First-principles data

We ran r2SCAN+D3(BJ)-ATM on Sr8N4Se (F-43m) (remark: doubtful) and found that its electron effective mass is 1.19 m0.